First-principles data

## CuInSiS₄ (#82), neutral copper vacancy
r2SCAN with the RPA's correction results
V_Cu formation energy (RPA-corrected): 1.47 eV

## chalcopyrite CuGaS₂ (#122), neutral copper vacancy
r2SCAN+rVV10 with the RPA's correction results
V_Cu formation energy (RPA-corrected): 0.85 eV